DFT results

Within rev-vdW-DF2//r²SCAN+rVV10, SiMe2(NMe2)2 adsorbed on chlorinated monoclinic HfO2(-111), with 2.3 terminal Cl and 6.9 bridging Cl per nm² (coverage 0.76 per nm², intact) (remark: not checked against measurements) is found to have an adsorption energy, negative when adsorption is favourable of -0.48 eV.
Within r2SCAN meta-GGA, an O atom (bonded to 3 In and 1 Ga; 3.17 Å from the defect) at an O vacancy (charge +2; the missing O was bonded to 3 In; nearest metals In at 2.5 Å, In at 2.6 Å, In at 2.9 Å, Ga at 3.1 Å and In at 3.2 Å) in a-In-Ga-O (cation ratio In:Ga = 3:1) (remark: such values missed their lab check; a learned potential made the glass; includes a lasting rearrangement of the glass) is found to have a C_Q(¹⁷O) of 2.33 MHz and an asymmetry parameter of the nuclear quadrupole interaction of 0.65.
Within B3LYP-D4/C-PCM, the intermediate in the aqueous cleavage of the Si-Si bond of SiH(OSiH3)2-SiH3 (a cluster model of silicon's native oxide) by HF2⁻ with NH4⁺ (3 further explicit waters, etchant at 1 mol/L, its parts already together, associative path; at this point: adduct) is found to have a d(Si–Si) for the bond to the leaving group of 2.350 angstrom, an interatomic distance between Si and F in the new bond of 1.782 angstrom and a ∠(new bond, bond to LG) of 92 deg.
heavily B-doped ZnO (P6₃mc) at a doping level of 5.9×10²⁰ cm⁻³ (1.39% of Zn replaced) (periodic array of neutral dopants, at the undoped r2SCAN lattice, site symmetry 3m) was studied in r2SCAN meta-GGA (remark: not checked against measurements), where its average bond length around B equals 1.530 angstrom, its shortest bond length around B equals 1.527 angstrom, its longest B nearest-neighbor bond length equals 1.531 angstrom, its off-site displacement of the boron atom equals 0.02 angstrom and its mean radius R_1 of the replaced atom's first coordination shell in the dopant-free host equals 1.973 angstrom.
a germanium dangling bond back-bonded to three oxygen atoms near the interface of GeO₂ with Ge(001) (3.7 Å into the amorphous GeO2 from interface 2, total charge 0, reaction: Ge-Cl + H2O → Ge-OH + HCl) was studied in RPBE (remark: one path at one site in one model; an end point may not be fully relaxed; not checked against measurements), where its barrier for the forward reaction equals 0.57 eV, its E_a,rev equals 1.20 eV and its reaction energy, ΔE equals -0.64 eV.
Within r²SCAN+rVV10 on r²SCAN geometries, (0001) cleavage through a layer of substitutional Se on Ru sites in Ru (P6₃/mmc, no. 194) (3.95 Se per nm² or 1 per 4 primitive cells of the plane, neutral cell, cut between atomic planes 2.13 Å apart) (remark: not checked against measurements) is found to have a relaxed cleavage energy (sum over both faces) of 4.64 J m-2.
Within r²SCAN molecular dynamics, a recoiling B atom in BN (hexagonal BN structure, bonded to 3 N, 192-atom cell at 0 K, at r2SCAN+rVV10's lattice, kicked about 3° off [0001], 88° from pointing at a bonded neighbour, on a line that passes 0.2 Å from the N atom 3.2 Å ahead, one trajectory after a recoil of 39.1 eV) is found to have a potential energy relative to the perfect crystal at 2.13 fs of 2.29 eV, a potential energy relative to the perfect crystal at 2.99 fs of 4.26 eV, a potential energy relative to the perfect crystal at 4.76 fs of 8.69 eV, a potential energy relative to the perfect crystal at 7.14 fs of 13.33 eV, a potential energy relative to the perfect crystal at 10.31 fs of 27.45 eV and a potential energy relative to the perfect crystal at 15.24 fs of 19.03 eV.
The band of the symmetric C-H stretch of CH3 bonded to N (mixed with the C-H stretch of CH2 bonded to C and N; one mode per cell) at the reacting site before the step N-Hf(NH2)(NEtMe)2* + NH3 → N-Hf(NH2)2(NEtMe)* + HNEtMe (earlier: Hf(NEtMe)4 binds at N-H and loses NEtMe as HNEtMe, then NH3 replaces the grafted group's NEtMe with NH2, releasing HNEtMe) on β-Si₃N₄(0001) with NH₂ and NH coverages of 6.0 and 6.0 nm⁻² (1.5 nm² cell) was studied in DFT (PBEsol) (remark: such values missed their lab check in r2SCAN+rVV10), where its band position (harmonic approximation) equals 2842 cm-1.
Within HSE06-D3//r²SCAN+rVV10, XeF₂ bound to hydroxylated bixbyite-phase In₂O₃(111), areal density of bridging OH 3.4/nm² (coverage 0.56 per nm², reacted: split into Xe (unbound) and 2 × F (on In), 2 Xe-F bonds opened) (remark: not checked against measurements; other products may be lower) is found to have a reaction energy for chemisorption from the gas, with reaction at the surface (negative = exothermic) of -1.49 eV.
Within r2SCAN meta-GGA, the Y-Cl pair (YAl–ClO) in corundum (Al₂O₃) (in its lowest form at each charge) (remark: the supercell may bias an open shell's anisotropy; not checked against measurements) is found to have a dΔE_f/dε for (001) in-plane biaxial strain (positive in tension), q = +2, ε_F = 0 at the VBM of -555 meV/%, a minimum ∂E_form/∂ε over orientations, uniaxial tension along [100] with lateral relaxation, charge state +2, Fermi level at E_v of -219 meV/% and an upper limit over orientations of the formation energy vs. tensile strain slope, uniaxial stress along [100], charge +2, Fermi energy at the valence band edge of -152 meV/%.
B on Zn's site in MgZnO2 (Pmc21) (an ordered alloy) was studied in HSE06 hybrid DFT (remark: this method missed its lab check), where its highest stable charge state equals 1 e and its lowest thermodynamically stable charge state equals 0.00 e.
The band of the bend of OH bonded to Ga and In (the 4th highest in wavenumber of 4 such; one mode per cell) at the reacting site before the step O-H* + WF6 → O-WF5* + HF on amorphous InGaZnO₄ slab bearing 6.9 OH per square nanometer of surface (1.2 nm² cell) was studied in rev-vdW-DF2 (remark: not checked against measurements; one small patch, and a learned potential made the glass; less sure, as it couples to atoms that were held), where its integrated IR absorption intensity per cell, polarised along the surface normal equals 20 km/mol.